Calculated properties

rock-salt TiC (space group Fm-3m)
functional: DFT-PBE
remark: without LO-TO splitting
ω_max(Γ): 515 cm-1

tetragonal ordered Sn0.5Ge0.25Si0.25 (space group #115)
functional: PET-MAD-S 1.6 (machine-learned potential)
compression modulus: 54 GPa